First-principles data

formula, case, method, remark, thermochemical reaction threshold ΔE(0 K) [eV]
the gas-phase dissociative electron attachment e⁻ + AlMe3(NMe3) → AlMe2(NMe3) + CH3⁻, -, ωB97M-V//ωB97X-D3(BJ), not checked against measurements, 3.79
gas-phase dissociative ionization e⁻ + BH2(SMe) → BH(SMe)⁺ + H + 2 e⁻, -, r²SCAN-D4//ωB97X-D3(BJ), not checked against measurements, 11.51
the gas-phase dissociative electron attachment e⁻ + HfCp(OMe) → HfCp⁻ + OCH3, -, B2GP-PLYP-D3(BJ)//ωB97X-D3(BJ), not checked against measurements; spin-contaminated, 5.09
gas-phase dissociative electron attachment e⁻ + RhCp(CO)(PH3) → RhCp(CO)⁻ + PH3, -, ωB97M-V//ωB97X-D3(BJ), not checked against measurements, 0.45
gas-phase DEA pathway of W(CO)2(NH3) with W(CO)(NH3)⁻ as the ionic fragment and CO as the neutral fragment, -, B2GP-PLYP-D3(BJ)//ωB97X-D3(BJ), not checked against measurements, 2.10
gas-phase ion-pair formation e⁻ + SiEtF2 → SiF2⁻ + C2H5⁺ + e⁻, -, CCSD(T)//ωB97X-D3(BJ), not checked against measurements, 9.43
gas-phase dissociative electron attachment e⁻ + MoCl4(OiPr) → MoCl3(OiPr)⁻ + Cl, -, ωB97M-V//ωB97X-D3(BJ), not checked against measurements; far from the other functionals, -0.18
gas-phase DEA pathway of CH2FCF3 with CF3⁻ as the ionic fragment and CH2F as the neutral fragment, "parent molecule: 1,1,1,2-tetrafluoroethane", ωB97M-V//ωB97X-D3(BJ), not checked against measurements, 2.36
the gas-phase dissociative electron attachment e⁻ + GeH(OH)2 → GeH(OH)⁻ + OH, -, PBE0-D3(BJ)//ωB97X-D3(BJ), not checked against measurements, 2.12
gas-phase dissociative electron attachment e⁻ + HfF4(OMe2) → HfF3(OMe2)⁻ + F, -, PBE0-D3(BJ)//ωB97X-D3(BJ), not checked against measurements, 6.33
"dissociative attachment of a free electron to POCl2 (gas phase, products PCl2⁻ and O)", -, B2GP-PLYP-D3(BJ)//ωB97X-D3(BJ), not checked against measurements, 3.25
gas-phase ion-pair formation e⁻ + AsH2Et → AsHEt⁺ + H⁻ + e⁻, -, CCSD(T)//ωB97X-D3(BJ), not checked against measurements, 10.35
gas-phase ion-pair formation e⁻ + Zr(allyl)Cl3 → Zr(allyl)Cl2⁺ + Cl⁻ + e⁻, -, PBE0-D3(BJ)//ωB97X-D3(BJ), not checked against measurements, 7.75
gas-phase ion-pair formation e⁻ + AlH(vinyl) → Al(vinyl)⁺ + H⁻ + e⁻, -, CCSD(T)//ωB97X-D3(BJ), not checked against measurements, 9.12
gas-phase dissociative electron attachment e⁻ + HfCl3(dmp) → HfCl2(dmp) + Cl⁻, dmp: 3-dimethylaminopropyl, r²SCAN-D4//ωB97X-D3(BJ), not checked against measurements, 1.76
gas-phase dissociative ionization e⁻ + Al(iPr)Cl2 → Al(iPr)Cl⁺ + Cl + 2 e⁻, -, ωB97M-V//ωB97X-D3(BJ), not checked against measurements, 11.79
gas-phase dissociative ionization e⁻ + SiMe3(CH2tBu) → SiMe3⁺ + CH2tBu + 2 e⁻, -, r²SCAN-D4//ωB97X-D3(BJ), not checked against measurements, 9.70
the gas-phase dissociative ionization e⁻ + Ga(NCO) → Ga + NCO⁺ + 2 e⁻, -, PBE0-D3(BJ)//ωB97X-D3(BJ), not checked against measurements, 16.31
"dissociative attachment of a free electron to PtS2 (gas phase, products PtS⁻ and S)", -, CCSD(T)//ωB97X-D3(BJ), not checked against measurements, 1.27
gas-phase dissociative electron attachment e⁻ + MoF5(SMe) → MoF5⁻ + SMe, -, B2GP-PLYP-D3(BJ)//ωB97X-D3(BJ), not checked against measurements, -1.63
gas-phase dissociative ionization e⁻ + IrMe(CO) → Ir(CO) + CH3⁺ + 2 e⁻, -, CCSD(T)//ωB97X-D3(BJ), not checked against measurements, 12.20
gas-phase dissociative electron attachment e⁻ + SH(OiPr) → S(OiPr)⁻ + H, -, ωB97M-V//ωB97X-D3(BJ), not checked against measurements, 1.57
"dissociative attachment of a free electron to HfCl2Br2 (gas phase, products HfCl2Br⁻ and Br)", -, PBE0-D3(BJ)//ωB97X-D3(BJ), not checked against measurements, 3.30
gas-phase dissociative ionization e⁻ + dmamp → CH2NMe2⁺ + Me2CO + 2 e⁻, parent molecule: 1-dimethylamino-2-methyl-2-propoxyl radical, B2GP-PLYP-D3(BJ)//ωB97X-D3(BJ), not checked against measurements, 5.02
gas-phase dissociative ionization e⁻ + Mo(NtBu)2 → Mo(NtBu) + NtBu⁺ (rearranged) + 2 e⁻, -, r²SCAN-D4//ωB97X-D3(BJ), not checked against measurements; a ground state's spin is unsure, 10.95
"dissociative attachment of a free electron to IrF5 (gas phase, products IrF4⁻ and F)", -, CCSD(T)//ωB97X-D3(BJ), not checked against measurements, -2.46
"dissociative attachment of a free electron to InOF (gas phase, products InF⁻ and O)", -, B2GP-PLYP-D3(BJ)//ωB97X-D3(BJ), not checked against measurements, 1.81
gas-phase reaction e + NbOCl → NbO + Cl⁺ + 2e, -, ωB97M-V//ωB97X-D3(BJ), not checked against measurements, 17.55
gas-phase reaction e + VO2(OH) → VO(OH) + O⁺ + 2e, -, CCSD(T)//ωB97X-D3(BJ), not checked against measurements; a large triples correction, 19.56
electron-impact fragmentation of CF3CH2CH3 gas into the anion CF3CH2⁻ and the cation CH3⁺, "parent molecule: 1,1,1-trifluoropropane", CCSD(T)//ωB97X-D3(BJ), not checked against measurements, 12.36
the gas-phase dissociative ionization e⁻ + AlH2(vinyl) → AlH2 + C2H3⁺ + 2 e⁻, -, B2GP-PLYP-D3(BJ)//ωB97X-D3(BJ), not checked against measurements, 12.46
the gas-phase dissociative electron attachment e⁻ + RhBr(CO)2 → RhBr(CO)⁻ + CO, -, CCSD(T)//ωB97X-D3(BJ), not checked against measurements, -1.05